First-principles data

Formula & Case & Functional & Remark & ¹⁷O quadrupolar coupling constant C_Q [MHz] & Quadrupolar asymmetry \\
\hline
underdense amorphous InGaZnO₄ of density 5.24 g/cm³ & O atom (bonded to 2 In and 1 Zn at 1.86 to 2.06 Å), quenched, defect-free, sample ID 1 & r²SCAN & such values missed their lab check; a learned potential made the glass & 3.05 & 0.47 \\